Computed values

a-InGaZnO (In:Ga:Zn = 1:3:6), O atom (of a hydroxyl; neighbours Zn at 1.94 Å (which has 4 O), Zn at 2.07 Å (3 O), Ga at 2.34 Å (5 O); H at 0.979 Å; 0.98 Å from the defect) at interstitial H (charge -1; as a hydroxyl; nearest metals Zn at 2.4 Å, Zn at 2.5 Å, Ga at 2.8 Å, Ga at 2.9 Å and Zn at 2.9 Å) by LAK on r2SCAN geometries (remark: such values missed their lab check; a learned potential made the glass; it may ionize in a larger cell; metals trap two of the electrons, and in HSE06 such forms are almost never as stable as charge +1) -> ¹⁷O C_Q -5.45 MHz, asymmetry parameter η of the electric field gradient tensor 0.47
a-SiO₂ (4.1 OH/nm²), reaction [CO2]H* + RuO4 → [CO2]ORuO2(OH)* at a full inhibitor layer of HCOOH (bound by HCOOH + OH* → CHO2* + H2O; 4.1 per nm²), 1.45 nm² of surface per supercell by HSE06-D3(BJ)//r2SCAN+rVV10 (remark: not checked against measurements; an unconfirmed saddle; one patch of a glass that a learned potential made; the slab has a lower form) -> ΔE_TS (vs. separated reactants) 0.23 eV, E_a from the adsorbed state 0.93 eV
amorphous Al2O3 on amorphous In3GaZn2O8, O atom (bonded to 1 Al at 1.76 Å, 1 Ga at 1.99 Å and 1 In at 2.26 Å; 2.7 Å from the defect's centre; 0.6 Å into the amorphous In3GaZn2O8 from the interface) at an O vacancy (charge 0; 2.8 Å into the amorphous In3GaZn2O8 from the interface) in a stack by PBEsol ΔSCF on HSE06 geometries (remark: atoms' shifts narrowly missed their lab check; one small model of the interface; includes a wider rearrangement of the stack) -> O 1s final-state shift, referenced to the mean peak position in the interior of the pristine amorphous In₃GaZn₂O₈ 0.39 eV
hafnium-doped R3m InGaZnO₄ with a dopant concentration of 1.4×10²¹ cm⁻³ (11.1% of the indium sites), host crystal with unmixed Ga and Zn layers at its undoped r2SCAN lattice constants, regularly spaced neutral dopants on sites with mirror symmetry only, without spin-orbit effects by TASK on r2SCAN geometries (remark: not checked against measurements) -> computed bandgap of the undoped material 2.672 eV
F in place of one Ir atom 0.3 Å below the Al/Ir-terminated IrAl(110) surface, F relaxes off the site by BEEF-vdW on rescaled rev-vdW-DF2 geometries (remark: the same calculation in rev-vdW-DF2 missed its lab check on pure metals) -> substitution energy ΔE_sub (F source: HF gas minus 0.5 H₂, Ir sink: solid Ir) 0.06 eV, energy of segregation from the corresponding site 4.4 Å deep to this site (negative if favorable) -2.82 eV
Si₀.₅Ge₀.₅(100)-2×1 with one Cl saturating the dangling bond of each dimer atom, etch step (*Ge)SiCl3 + *Ge-Cl → *Ge-*Ge + SiCl4(g), where the two that stay were already bonded before the step (SiCl4 leaving, with a neighbour's Cl; once the site has reacted with 2 HCl), at the silicon atom originally bound to chlorine at 2.03, 2.03 and 2.04 Å and to germanium at 2.43 Å, with the 2.43 Å bond being cleaved, 1.22 nm² slab model by rev-vdW-DF2//r2SCAN+rVV10 (remark: r2SCAN+rVV10 missed its lab check on desorption; includes the strain of a crowded layer; may include the relief of strain in an etched pit; one random arrangement of the alloy) -> ΔE_rxn (to separated products) 0.63 eV
a-HfO₂ (6.7 OH/nm²), H2 adsorbed on a full inhibitor layer of (dimethylamino)trimethylsilane (bound by SiMe3(NMe2) + H* → SiC3H9* + C2H7N; 2.5 per nm²), cell footprint 1.19 nm², gas pressure set to 10 Pa by transition-state theory on ωB97M-V//r2SCAN+rVV10 (remark: r2SCAN+rVV10 missed its lab check on layers' densities and losses; one patch of a glass that a learned potential made) -> log10 θ_eq of the intact molecule at 250 °C, neglecting reactions -7.6
a-InGaZnO (In:Ga:Zn = 2:1:1), O atom (bonded to 3 In; to 3 In and 1 Ga without the defect; 1.45 Å from the defect) at interstitial H (charge -1; as a hydroxyl; nearest metals Ga at 2.4 Å, In at 2.7 Å, In at 2.7 Å, In at 2.8 Å and In at 2.8 Å) by r2SCAN (remark: not checked against measurements; a learned potential made the glass; metals trap two of the electrons, and in HSE06 such forms are almost never as stable as charge +1; without the cell's charged background, about 0.2 eV higher per unit of positive charge; with the core hole its sign may differ) -> initial-state oxygen 1s core-electron binding energy minus its mean value in the film without defects -0.50 eV, initial-state O 1s core-level shift (CLS) from the same atom's binding energy in the pristine structure -0.93 eV
amorphous InGaZnO4 of low density (5.24 g/cm³), O atom (bonded to 2 In and 2 Ga; 3.32 Å from the defect) at interstitial H (charge -1; as H on metal; nearest metals Ga at 1.6 Å, In at 2.0 Å, Ga at 2.9 Å, Ga at 3.1 Å and Ga at 3.1 Å) by HSE06 on r2SCAN geometries (remark: such values missed their lab check; a learned potential made the glass; usually not the lowest form at this charge) -> ¹⁷O C_Q -3.00 MHz
bare W(110), C atom (in C6H15NSi; bonded to H, N and 2 C; one of 2 alike) of reacted SiH3(NiPr2) (split into C6H16NSi (on W) and H (on W)), coverage 0.88 per nm² by r2SCAN on r2SCAN+rVV10 geometries (remark: other products may be lower) -> ground-state Bader charge of C 0.34 e, Bader charge of C with the core hole (hole charge included) -0.71 e, Bader electron gain ΔN of the adsorbate in response to core ionization (overestimates the transferred charge) 0.61
180° domain wall on (010) in ferroelectric orthorhombic Pca2_1 HfO₂ with Ce substituted for Hf at the wall, wall without tetragonal-mode reversal or polar-layer shift, one q = 0 defect per 53 Å² of wall, located at (0, 0, 0) in the non-polar parent cell by LDA on r2SCAN+rVV10 geometries (remark: not checked against measurements) -> binding energy of the defect to the domain wall, positive for attraction 0.292 eV, absolute domain-to-domain energy difference of the defect 0.002 eV
Zn in place of one Ir atom 0.6 Å below the Si-terminated IrSi(011) surface, axes b < a < c by BEEF-vdW on rescaled rev-vdW-DF2 geometries (remark: the same calculation in rev-vdW-DF2 missed its lab check on pure metals) -> E_sub (Zn replacing Ir, solid Zn and Ir as references) 0.84 eV
rs-MgO (16-f.u. supercell, 1 Mg replaced with Be), Cm-symmetry film with -1% equibiaxial strain in the (001) plane by LDA (remark: not checked against measurements) -> computed electronic band gap 5.07 eV
diamond cubic Si (Fd-3m), interstitial Mn, charge 0, spin 3/2, about C3v symmetry, nucleus: Si with 4 Si at 2.36 to 2.42 Å and 1 Mn at 2.70 Å, 2.7 Å from the atom with the most spin, mean of 3 alike by HSE06 (remark: the isotropic part lacks core polarization) -> ²⁹Si A-tensor principal component of least magnitude -2.88 MHz, ²⁹Si A-tensor principal component of second-largest magnitude -3.01 MHz, largest-magnitude principal value of the ²⁹Si hyperfine tensor -7.53 MHz
gas-phase dissociative electron attachment e⁻ + TaCl2(OMe) → TaCl(OMe)⁻ + Cl by PBE0-D3(BJ)//ωB97X-D3(BJ) (remark: not checked against measurements; a ground state's spin is unsure) -> thermochemical threshold E_th(0 K) 3.92 eV
one V adatom on free-standing graphene with a H-saturated four-atom hole (one C and its three neighbours removed), one H per each of 6 edge atoms by HSE06+rVV10 on r2SCAN+rVV10 geometries (remark: not checked against measurements; may not be converged; leaving the opening costs more) -> barrier to cross the sheet from its landing position 0.37 eV
Ru(0001) with an adatom, reaction RuCl2(CO)3* → RuCl2(CO)3(g) at the added Ru atom (originally bonded to 3 Ru), periodic surface cell, 1.57 nm² in area by RPBE//r2SCAN+rVV10 (remark: not checked against measurements; a ligand lies nearer to the terrace than to the adatom; a state may be metastable; its electronic state is in doubt) -> energy to desorb the etch product 2.22 eV
gas-phase dissociation Ir(acac)(C2H4) → Ir(C2H4) + acac, acac: acetylacetonato by B2GP-PLYP-D3(BJ)//ωB97X-D3(BJ) (remark: not checked against measurements) -> bond dissociation energy at 0 K 3.79 eV
wurtzite aluminum nitride (No. 186), Nb_Al center, chemical potentials referenced to the elemental phases by HSE06 (remark: a hybrid suits this metal reservoir poorly; not checked against measurements) -> E_form at the VBM (q = -2) 14.52 eV
aqueous Si-N acid hydrolysis of Si(NH₂)₂F-NHSiH₃ (SiN cluster model) with H₃O⁺, extra explicit waters: 6, etchant: 1 M, mechanism: associative, path: alternative to the lowest found by ωB97M-V/C-PCM//B3LYP-D4 (remark: this method missed its lab check; ωB97M-V's Si-N barriers are far below those from measured etch rates) -> Δ‡G at 25 °C (greatest increase from the reactants or any preceding local minimum) 45.8 kJ/mol
C (Fd-3m), interstitial N, charge +1 by HSE06 (remark: from a small supercell, whose images affect the defect strongly) -> shortest N–C interatomic distance 1.25 angstrom, radial force constant of the shortest N–C pair 71.2 eV/Å², distance from N to each of its 2nd to 3rd closest C neighbors 1.39 angstrom, radial force constant k_r between N and each of the 2nd to 3rd closest neighbouring C atoms 29.3 eV/Å²
gaseous NbO2⁻, singlet, anion of: niobium dioxide by ωB97M-V//ωB97X-D3(BJ) (remark: spin-contaminated) -> E_el(S = 1) − E_el(S = 0) 0.23 eV
OH/θ-TaN(0001), bare Ta termination, molecular adsorbate, areal density 1.12 nm⁻² by rev-vdW-DF2 (remark: the surface is metastable, as it has a lower form; at best metastable, as a reacted form is lower in r2SCAN+rVV10) -> shortest O-Ta bond length between adsorbate and surface 2.17 angstrom
Sc-substituted wurtzite ZnO (cation-site fraction 4.17%) with compensating cation vacancies (cation-site fraction 2.08%), zero stress, single Zn₄₅Sc₂O₄₈ SQS, homogeneous polarization switching via the nonpolar h-BN-like phase by r2SCAN+rVV10 (remark: this method missed its lab check; real films switch at far lower fields) -> intrinsic coercive field for forward switching, from the steepest slope of the energy path 13.0 MV/cm, intrinsic coercive field from max. dE/dP along the path, backward switching 13.5 MV/cm
reaction Ir(Me-amd)(CO)2* + O* → Ir(CH3NC(CH3)NCH2)(CO)2* + OH* on Ir(111), Me-amd: N,N'-dimethylacetamidinate by rev-vdW-DF2 -> C-H bond length in the transition state (breaking bond) 1.44 angstrom, r(H···O) of the newly forming bond in the transition structure 1.16 angstrom, magnitude of the TS imaginary frequency with the slab atoms held fixed 1136 1/cm, Bader charge on the adsorbate in the transition state (net) -0.49 e, zero-point energy correction to the forward activation energy -0.17 eV
t-phase (P42/nmc) ZrO₂ with La and Ce dopants on 12.5% and 6.25% of the cation sites and compensating vacancies on 3.12% of the O sublattice, cell and ions relaxed to zero stress, single Zr₂₆La₄Ce₂O₆₂ SQS cell by r2SCAN+rVV10 (remark: the tetragonal cell is distorted, and is tetragonal only on average) -> CN_eff(La) 7.6, mean bond distance of La to its bonded neighbours 2.446 angstrom, CN_eff(Zr) 6.6, mean bond distance of Zr to its bonded neighbours 2.155 angstrom, CN_eff(Ce) 7.3, mean bond distance of Ce to its bonded neighbours 2.310 angstrom
corundum (aluminium oxide), Pd_Al center, energetically preferred configuration in each charge state by HSE06 (remark: the supercell may bias an open shell's anisotropy; not checked against measurements) -> P_min (q = 0), lowest principal value of the elastic dipole tensor P_ij (P > 0 for expansion) 9.0 eV, second-largest principal component of the elastic dipole tensor for charge state 0 (positive if the defect expands the lattice) 9.7 eV, elastic dipole tensor, max. principal value (q = 0, > 0 for expansion) 16.3 eV
3-atom Mo cluster on bare Ti-terminated TiN(111), minimum-energy configuration found, non-reacted with the surface by r2SCAN+rVV10 (remark: this method missed its lab check; the program warned about an electronic state; the slab's magnetism may be an artefact) -> E_b/n relative to isolated adatoms (positive = attractive) 0.78 eV, E_detach (one atom to an isolated adatom) 0.90 eV, E_form per atom (vs. bulk metal) 1.23 eV, mean adsorption energy per atom relative to free atoms (positive = exothermic) 4.76 eV
isolated neutral Cu–As atom pair, lowest state found, E_int/V_nn, with V_nn the nuclear repulsion energy by scalar-relativistic r2SCAN (remark: not checked against measurements) -> ratio of the interatomic potential to the unscreened nuclear Coulomb repulsion at 0.6 Å 0.0363, ratio of the interatomic potential to the unscreened nuclear Coulomb repulsion at 0.7 Å 0.0245, ratio of the interatomic potential to the unscreened nuclear Coulomb repulsion at 0.8 Å 0.0166, ratio of the interatomic potential to the unscreened nuclear Coulomb repulsion at 0.9 Å 0.0109, ratio of the interatomic potential to the unscreened nuclear Coulomb repulsion at 1 Å 0.00710, ratio of the interatomic potential to the unscreened nuclear Coulomb repulsion at 1.1 Å 0.00470
Ag5 Ba1 (No. 191), monocrystalline with (11-20) top facet, current flow in the plane of that facet and normal to [0001], zero surface specularity by r2SCAN + a Boltzmann size-effect model (remark: not checked against measurements; its bulk resistivity comes from a calculation that missed its lab check) -> electrical resistivity as a 5 nm thin film at 295 K 63.2 μΩ·cm, electrical resistivity as a 10 nm thin film at 295 K 49.8 μΩ·cm, electrical resistivity as a 20 nm thin film at 295 K 43.3 μΩ·cm
tungsten disilicide (WSi₂) (No. 139), C11b structure, uniaxial strain perpendicular to (100), in-plane lattice parameters fixed by PBEsol -> true axial stress σ_t under 1.2% tensile strain 5.16 GPa, true axial stress σ_t under 3% tensile strain 12.2 GPa, true axial stress σ_t under 6% tensile strain 22.1 GPa, true axial stress σ_t under 9% tensile strain 30.1 GPa, true axial stress σ_t under 12% tensile strain 36.5 GPa, true axial stress σ_t under 15% tensile strain 41.2 GPa
(0001) surface of β-Si₃N₄ bearing 6.0 NH₂ and 6.0 NH per square nanometer, band of the symmetric C-H stretch of CH2 bonded to two C (mixed with the symmetric C-H stretch of CH3 bonded to C; one mode per cell) at the reacting site after the step N-H* + Si(nPr)Cl3 → N-Si(nPr)Cl2* + HCl, computational cell 1.5 nm² in area by r2SCAN+rVV10 (remark: such values missed their lab check in r2SCAN+rVV10; the product may have lower forms) -> harmonic vibrational wavenumber ν̃ 3009 1/cm, anharmonic wavenumber estimated from a Morse potential 2878 1/cm, harmonic wavenumber ν̃ of the deuterated analogue (D instead of H) 2192 1/cm